Calculated properties

## am-HfO2 with a surface F concentration of 6.7 at./nm², Cl atom (bonded to Ta; one of 3 alike) of intact adsorbed TaCl5, coverage 0.84 per nm²
PBEsol ΔSCF on r2SCAN+rVV10 geometries results
remark: its lab check passed, but had no case like this; one small patch, and a learned potential made the glass; the surface is metastable, as it has a lower form
core-level Cl 2p3/2 binding energy (from the vacuum level of the adsorbate-free surface, calibrated to one measured line): 205.49 eV

## pristine AlN (10-10) facet, Cl atom (bonded to Si; one of 2 alike) of intact adsorbed SiHCl3, coverage 1.08 per nm²
HSE06 ΔSCF on r2SCAN+rVV10 geometries results
remark: its lab check passed, but had no case like this; partly dissociated, with a bond stretched by over 18%; at best metastable, as a reacted form is lower
core-level Cl 2p3/2 binding energy (from the vacuum level of the adsorbate-free surface, calibrated to one measured line): 204.79 eV

## amorphous Ta2O5 with 4.7 OH per nm², Cl atom (in CH3AlCl; bonded to Al; accepting an H bond from O) of the adsorbed product of the step O-H* + AlMe2Cl → O-AlMeCl* + CH4, coverage 0.79 per nm²
HSE06 ΔSCF on r2SCAN+rVV10 geometries results
remark: its lab check passed, but had no case like this; one small patch, and a learned potential made the glass; the surface is metastable, as it has a lower form; the product may have lower forms
core-level Cl 2p3/2 binding energy (from the vacuum level of the adsorbate-free surface, calibrated to one measured line): 203.07 eV

## fully H-covered Si(110) (one terminal H per top Si), Cl atom (bonded to Si of the surface; one of 2 alike) of reacted Cl2 (split into 2 × Cl (on Si)), coverage 0.80 per nm²
r2SCAN ΔSCF on r2SCAN+rVV10 geometries results
remark: other products may be lower
core-level Cl 2p3/2 binding energy (from the vacuum level of the adsorbate-free surface, calibrated to one measured line): 203.93 eV

## pristine W(110), Cl atom (bonded to Al) of intact adsorbed AlCl3, coverage 0.88 per nm²
PBEsol ΔSCF on r2SCAN+rVV10 geometries results
remark: its lab check passed, but had no case like this; at best metastable, as a reacted form is lower; a charge-transfer final state, so the main line may lie higher
core-level Cl 2p3/2 binding energy (from the Fermi level, calibrated to one measured line): 198.56 eV

## bare Al(111), Cl atom (bonded to Al of the surface) of the adsorbed product of the step SiCl4 → SiCl3* + Cl*, coverage 0.91 per nm²
RPBE ΔSCF on r2SCAN+rVV10 geometries results
remark: its lab check passed, but had no case like this; the product may have lower forms
core-level Cl 2p3/2 binding energy (from the Fermi level, calibrated to one measured line): 198.05 eV

## clean β-Si3N4(10-10) surface, Cl atom (bonded to B) of intact adsorbed BCl3, coverage 0.76 per nm²
r2SCAN ΔSCF on r2SCAN+rVV10 geometries results
remark: its lab check passed, but had no case like this; at best metastable, as a reacted form is lower; a bond of the surface opens
core-level Cl 2p3/2 binding energy (from the vacuum level of the adsorbate-free surface, calibrated to one measured line): 206.37 eV

## pristine Pt(111), Cl atom (bonded to 3 Pt of the surface) of the adsorbed product of the step BCl3 → BCl2* + Cl*, coverage 0.94 per nm²
r2SCAN ΔSCF on r2SCAN+rVV10 geometries results
remark: its lab check passed, but had no case like this; the program warned about the relaxation's electronic state; the product may have lower forms
core-level Cl 2p3/2 binding energy (from the Fermi level, calibrated to one measured line): 198.44 eV

## pristine Mo(110), Cl atom (bonded to 3 Mo of the surface; one of 3 alike) of reacted SiMeCl3 (split into CH3Si (on Mo) and 3 × Cl (on Mo)), coverage 0.89 per nm²
RPBE ΔSCF on r2SCAN+rVV10 geometries results
remark: its lab check passed, but had no case like this; other products may be lower
core-level Cl 2p3/2 binding energy (from the Fermi level, calibrated to one measured line): 199.50 eV

## Si0.5Ge0.5(100)-(2×1), with one Cl on each dimer atom, surface Cl atom (bonded to Si of the adsorbate; 2.3 Å above the adsorbate-free surface's top heavy atom) beside reacted SiH3(NiPr2) (split into C6H16ClNSi (with Cl from the slab, with no bond to the surface) and H (on Ge)), coverage 0.82 per nm²
HSE06 ΔSCF on r2SCAN+rVV10 geometries results
remark: its lab check passed, but had no case like this; one random arrangement of the alloy; other products may be lower
core-level Cl 2p3/2 binding energy (from the vacuum level of the adsorbate-free surface, calibrated to one measured line): 204.46 eV

## pristine Cu(100), Cl atom (bonded to 4 Cu of the surface) of adsorbed atomic Cl, coverage 0.99 per nm²
r2SCAN ΔSCF on r2SCAN+rVV10 geometries results
core-level Cl 2p3/2 binding energy (from the Fermi level, calibrated to one measured line): 198.70 eV

## amorphous Al2O3 with 7.2 OH per nm², Cl atom (bonded to Mo; accepting 2 H bonds from O; one of 4 alike) of intact adsorbed MoCl5, coverage 0.90 per nm²
PBEsol ΔSCF on r2SCAN+rVV10 geometries results
remark: its lab check passed, but had no case like this; one small patch, and a learned potential made the glass; the surface is metastable, as it has a lower form
core-level Cl 2p3/2 binding energy (from the vacuum level of the adsorbate-free surface, calibrated to one measured line): 203.73 eV

## hydroxylated wurtzite ZnO(0001), with 5.6 bridging OH per nm², Cl atom (in Cl2Ga; bonded to Ga) of the adsorbed product of the step O-H* + GaCl3 → O-GaCl2* + HCl, coverage 0.92 per nm²
PBEsol ΔSCF on r2SCAN+rVV10 geometries results
remark: its lab check passed, but had no case like this; the slab has an unscreened polarization field; the slab's own field lowers the top's lines by roughly 0.2 eV against the substrate's; the product may have lower forms
core-level Cl 2p3/2 binding energy (from the vacuum level of the adsorbate-free surface, calibrated to one measured line): 202.43 eV

## pristine Rh(111), Cl atom (bonded to Mo, and to 2 Rh of the surface; one of 2 alike) of intact adsorbed MoOCl4, coverage 1.01 per nm²
r2SCAN ΔSCF on r2SCAN+rVV10 geometries results
remark: its lab check passed, but had no case like this; at best metastable, as a reacted form is lower
core-level Cl 2p3/2 binding energy (from the Fermi level, calibrated to one measured line): 198.83 eV

## a-SiO2-coated a-InGaZnO4 (model structure 2), added Cl atom (bonded to 2 Ga at 2.26 to 2.48 Å with an angle of 120°; 6.4 Å into the amorphous InGaZnO4 from the interface) at an O vacancy with added Cl (charge +1; 6.4 Å into the amorphous InGaZnO4 from the interface) in a stack
r2SCAN ΔSCF on HSE06 geometries results
remark: atoms' shifts narrowly missed their lab check; one small model of the interface; includes a wider rearrangement of the stack
core-level Cl 2p3/2 binding energy (from the valence band maximum of amorphous InGaZnO4, calibrated to one measured line): 198.17 eV